Calculated properties

near-interfacial V_Si center in a SiO2-on-Si(111) stack, 7.8 Å into the Si from interface 2, at a site bonded to 4 Si by r²SCAN (remark: one site in one model; a nearby site is lower; a lower state of another sort isn't counted; the same calculation in HSE06 missed its lab check) → transition level above valence band of Si (0/-1) 0.58 eV, transition level above valence band of Si (-1/-2) 0.76 eV
an O vacancy near the interface of HfO2/SiO2 on Si(001), 0.1 Å into the amorphous SiO2 from interface 1, the upper (001) face of Si against SiO2 by HSE06 (remark: one site in one model; one charge is only metastable; this method missed its lab check) → transition level above valence band of Si (0/-1) 3.13 eV, transition level above valence band of Si (0/-2) 2.32 eV, transition level above valence band of Si (-1/-2) 1.50 eV
near-interfacial V_Si center in a Si4O5N2-on-Si(001) stack, 0.6 Å into the Si from interface 2, at a site bonded to 2 O + 2 Si by HSE06 (remark: one site in one model; one charge is only metastable; includes a wider rearrangement of the stack; the carrier is trapped on other atoms nearby; this method missed its lab check) → transition level above valence band of Si (+1/0) -0.50 eV, transition level below conduction band of Si (+1/0) 1.63 eV, transition level above valence band of amorphous Si4O5N2 (+1/0) 1.71 eV, transition level below conduction band of amorphous Si4O5N2 (+1/0) 4.29 eV